Computed values

Q: What does r²SCAN give for orthorhombic RbPO₂F₂ (space group Pnma, no. 62)?
A: The energy separation between the two highest valence bands is 0.00 eV.

Task: estimate the r²SCAN result for tetragonal Sr₃O(CO₄) (space group I4/mcm, no. 140).
Answer: energy separation between the two highest valence bands 0.07 eV